Simulation summary

- rock-salt titanium carbide: BEEF-vdW elastic stiffness constant C33 517 GPa, elastic stiffness constant C44 168 GPa, elastic stiffness constant C66 168 GPa; vs measured: C44 175 GPa (cubic, single crystal, 298 K)
- RbCaF3 (Pm-3m): AM05 elastic stiffness constant C33 103 GPa, elastic stiffness constant C44 20.1 GPa, elastic stiffness constant C66 20.1 GPa
- galena (PbS) (Fm-3m): revTPSS elastic stiffness constant C33 141 GPa, elastic stiffness constant C44 17.4 GPa, elastic stiffness constant C66 17.4 GPa; vs measured: C44 24.8 GPa (cubic)
- Ti2InC (P6_3/mmc): BEEF-vdW elastic stiffness constant C33 241 GPa, elastic stiffness constant C44 85.2 GPa, elastic stiffness constant C66 108 GPa